DFT results

SbP5 [P21/m]
functional: hybrid DFT (HSE06)
computed band gap: 0.00 eV

Nb2Ni3Ga [Fmmm]
functional: DFT (r2SCAN)
bare conduction-electron plasma energy Ep: 4.38 eV
minimum unscreened plasma energy over polarizations: 3.17 eV
first (lowest) plasmon energy: 16.42 eV
absorptance averaged over the solar spectrum in the opaque limit: 38 %
visible light transmittance of a 10 nm film: 14 %
width of the hyperbolic region: 0.00 eV

FeNi4Pt4 [I4/mmm]
functional: DFT (r2SCAN)
remark: metallic, and in good metals electrons carry most of the heat
bulk/shear modulus ratio: 2.28
longitudinal sound velocity: 4.93 km/s
speed of sound (transverse waves): 2.60 km/s
average acoustic velocity: 2.90 km/s
TD: 368 K
minimum lattice contribution to the thermal conductivity: 1.0 W m-1 K-1

Cu2ZrSe2S [C2/m]
functional: DFT (r2SCAN)
per-atom electron population of the occupied Cu(3d) states: 9.7
copper 3d band centre (filled states only, valence band top at zero): -2.45 eV
per-atom electron population of the occupied Zr(4d) states: 2.8
per-atom electron population of the occupied Se(4p) states: 4.6
selenium 4p band centre (filled states only, valence band top at zero): -3.15 eV
per-atom electron population of the occupied S(3p) states: 4.8

MgMnFeO4 [P4122]
functional: r2SCAN+U
electron effective mass in the ab plane: 1.7 m_0
c-axis electron effective mass: 11 m_0

GeAsS [Pnna]
functional: hybrid DFT (HSE06)
computed minimum direct energy gap: 2.77 eV
computed fundamental gap including spin–orbit effects: 2.58 eV

MoIr2Zn [P4/mmm]
functional: DFT (r2SCAN)
V/N: 14.2 Å^3/atom

orthorhombic Cs2MoO4
functional: DFT (r2SCAN)
average Bader volume of Cs: 36.2 Å^3
average Bader volume of Mo: 11.2 Å^3
average Bader volume of O: 19.7 Å^3